{"compound": "tetragonal CuBa2O2Te", "space_group": "#123", "system": "neutral tellurium vacancy (V_Te), 24-atom cell", "method": "PBE+D3(BJ)", "density of states within about 0.4 eV of the Fermi level [states/eV per atom]": 0.174}
{"compound": "In5NAs4", "space_group": "R3m", "method": "PET-MAD-S 1.6 (machine-learned potential)", "remark": "without LO-TO splitting", "highest zone-center phonon [cm⁻¹]": 518}
{"compound": "tetragonal Rb4HCl3 (110)", "space_group": "#123", "system": "9.7 Å film", "method": "HSE06@PBE", "electron affinity [eV]": 0.8}
{"compound": "trigonal AlCaLiF6 (11-20)", "space_group": "#149", "system": "10.0 Å film", "method": "PBE0@PBE", "ionization energy [eV]": 10.7}
{"compound": "L10-ordered GaMn (110)", "system": "9.6 Å film", "method": "PBE+rVV10L", "density of states within about 0.2 eV of the Fermi level [states/eV per atom]": 0.681, "spin polarisation near the Fermi level [%]": -15.24, "largest spin moment on one atom [μB]": 3.241}
{"compound": "monoclinic TiHf2S6", "space_group": "#12", "method": "HSE06", "computed smallest direct gap [eV]": 1.372}
{"compound": "orthorhombic Sn3TiO8", "space_group": "#71", "method": "r2SCAN", "computed widest gap near the Fermi level [eV]": 2.336, "computed gap between filled and empty levels [eV]": 2.336}
{"compound": "orthorhombic CrTaHfN3 (010)", "space_group": "#44", "system": "6.5 Å film", "method": "PBEsol", "work function [eV]": 3.2}
{"compound": "monoclinic Zn2Cd4Te3S3", "space_group": "#5", "method": "Stillinger-Weber (force field)", "volume [Å³ per atom]": 27}
{"compound": "hexagonal Ga2SeS", "space_group": "#187", "system": "neutral sulfur-on-gallium antisite defect (S_Ga) (next to 1 Ga and 3 Se), 32-atom cell", "method": "LDA", "net spin moment of the cell [μB]": 1, "largest spin moment on one atom [μB]": 0.504}
{"compound": "HfZr3Si4S4", "space_group": "I4mm", "system": "neutral Si vacancy, 24-atom cell", "method": "r2SCAN", "mean outward shift of the defect site's first shell of neighbours [Å]": 0.005, "largest shift of a host atom [Å]": 0.081}
{"compound": "tetragonal Al2NiCo (110)", "space_group": "#123", "system": "10.2 Å film", "method": "LDA", "remark": "doubtful: it includes the strain energy of another functional's geometry", "surface energy [J/m²]": 2.1}
{"compound": "monoclinic Ni3Mg4", "space_group": "#12", "method": "r2SCAN", "volume [Å³ per atom]": 16}
{"compound": "Al14GeP12As3", "space_group": "Cm", "method": "PBE", "remark": "doubtful", "largest spin moment on one atom [μB]": 0.030}
{"compound": "w-BN (10-10)", "space_group": "#186", "system": "6.6 Å film", "measured": "bulk BN (phase not stated): band gap = 6.4 eV (300 K, indirect)", "method": "GLLB-SC", "computed band gap [eV]": 7.7}
{"compound": "rhombohedral Al2O3", "space_group": "#160", "system": "lead substitutional on aluminum (Pb_Al) (6-fold site), 1 in 14", "method": "r2SCAN", "substitution energy [eV]": 6.9}
{"compound": "tetragonal Zr2N (001)", "space_group": "#136", "system": "4.9 Å film", "method": "PBEsol", "work function [eV]": 3.4}
{"compound": "Hf2CSn MAX phase", "system": "nitrogen substitutional on carbon (N_C), 12.5% N", "method": "PBEsol", "density of states within about 0.4 eV of the Fermi level [states/eV per atom]": 0.345}
{"compound": "orthorhombic NiPtZrSi2", "space_group": "#22", "method": "MACE-MPA-0 (machine-learned potential)", "volume [Å³ per atom]": 15}
{"compound": "CrPt3Se8", "space_group": "P2/m", "system": "sheet, 2 layers", "method": "rev-vdW-DF2", "mean distance to the nearest neighbour [Å]": 2.516, "height between the outermost atoms [Å]": 7.952, "mean spacing of the layers [Å]": 5.143}
{"compound": "baddeleyite-type HfO2", "measured": "band gap = 5.8 eV (monoclinic)", "method": "revPBE", "computed widest gap near the Fermi level [eV]": 3.996, "computed gap between filled and empty levels [eV]": 3.996}
{"compound": "HfZr2S4Se2", "space_group": "Cm", "method": "r2SCAN+D3(BJ)", "formation energy [eV per atom]": -1.8}
{"compound": "tetragonal Na3K2Br5", "space_group": "#139", "system": "cesium substitutional on potassium (Cs_K), 1 in 10", "method": "PBE0+D3(BJ)-ATM", "computed widest gap near the Fermi level [eV]": 5.935, "computed gap between filled and empty levels [eV]": 5.935}
{"compound": "orthorhombic Cd3MgO4 (010)", "space_group": "#38", "system": "4.3 Å film", "method": "optB88-vdW", "remark": "doubtful: it includes the strain energy of another functional's geometry", "surface energy [J/m²]": 2.1}